Calculated properties

W₂KCs₃O₈ in #164 by r2SCAN+U => density 5.03 g cm⁻³
Ni4ZnGa3Pb in P4/nmm by PBEsol => density 9.67 g cm⁻³, ΔE vs. competing phases 75 meV atom⁻¹, D(EF) 0.49 per eV per atom